Calculated properties

compound	case	method	remark	shortest bond from adsorbate Cl to surface La [Å]	shortest bond from adsorbate Cl to surface O [Å]	largest change in Cl-Cl bond length on adsorption [Å]
Cl₂ on bare h-La₂O₃(0001)	coverage 0.83 × 10¹⁴ cm⁻², molecular state	r2SCAN+rVV10	partly dissociated, with a bond stretched by over 18%	2.91	1.83	0.523